Simulation summary

Compound  Case  Functional  Remark  Result
bare Cu(111)  inhibitor layer of pyrrole (bound by pyrrole → C4H4N* + ½ H2), 1.48 nm² cell  rev-vdW-DF2//r2SCAN+rVV10  r2SCAN+rVV10 missed its lab check on layers' densities and losses  stepwise reaction energy per added molecule for a coverage increase from 0 to 0.7 molecules/nm² -0.14 eV; stepwise reaction energy per added molecule for a coverage increase from 0.7 to 1.3 molecules/nm² -0.13 eV; stepwise reaction energy per added molecule for a coverage increase from 1.3 to 2 molecules/nm² -0.12 eV; stepwise reaction energy per added molecule for a coverage increase from 2 to 2.7 molecules/nm² -0.03 eV; stepwise reaction energy per added molecule for a coverage increase from 2.7 to 3.4 molecules/nm² -0.12 eV
clean W(110)  ordered monolayer of the alcohol C18H38O (R-OH → RO* + ½ H2, R = octadecyl)  optB88-vdW on rev-vdW-DF2 geometries  not checked against measurements; a small difference, which magnifies errors  grafting energy per additional molecule between grafting densities of 3.54 and 4.04 nm⁻² (negative = favourable) -3.1 eV; grafting energy per additional molecule between grafting densities of 4.04 and 4.72 nm⁻² (negative = favourable) -3.4 eV
methylated amorphous SiO2 (a model of SiOCH), with 2.8 Si-CH3 and 1.4 OH per nm²  inhibitor layer of aniline (bound by aniline → C6H6N* + H*, opening a bond of the surface), 1.45 nm² cell  r2SCAN+rVV10  this method missed its lab check on layers' densities and losses; one patch of a glass that a learned potential made; sensitive to the site; the slab may have a lower form; this layer may not form  stepwise reaction energy per added molecule for a coverage increase from 0 to 0.7 molecules/nm² -0.95 eV; stepwise reaction energy per added molecule for a coverage increase from 0.7 to 1.4 molecules/nm² -0.64 eV; stepwise reaction energy per added molecule for a coverage increase from 1.4 to 2.1 molecules/nm² -0.42 eV; stepwise reaction energy per added molecule for a coverage increase from 2.1 to 2.8 molecules/nm² -0.14 eV; stepwise reaction energy per added molecule for a coverage increase from 2.8 to 3.4 molecules/nm² -0.33 eV; stepwise reaction energy per added molecule for a coverage increase from 3.4 to 4.1 molecules/nm² -0.22 eV
bare (0001) surface of α-Al2O3  ordered monolayer of the phosphonic acid C6H7O3P (R-PO(OH)2 → RPO3H* + H*, R = phenyl, H* on a surface anion)  optB88-vdW on rev-vdW-DF2 geometries  not checked against measurements; a small difference, which magnifies errors; at one density or more, protons moved, so the layer isn't quite the equation's product; at one density or more, includes a rearrangement of the surface  grafting energy per additional molecule between grafting densities of 2.56 and 3.41 nm⁻² (negative = favourable) -2.3 eV; grafting energy per additional molecule between grafting densities of 3.41 and 5.11 nm⁻² (negative = favourable) -3.6 eV
amorphous HfO2 with 6.7 OH per nm²  inhibitor layer of benzaldehyde (bound by benzaldehyde → benzaldehyde*), 1.19 nm² cell  r2SCAN+rVV10  this method missed its lab check on layers' densities and losses; one more molecule would fit; one patch of a glass that a learned potential made; this layer may not form  stepwise reaction energy per added molecule for a coverage increase from 0 to 0.8 molecules/nm² -1.38 eV; stepwise reaction energy per added molecule for a coverage increase from 0.8 to 1.7 molecules/nm² -0.77 eV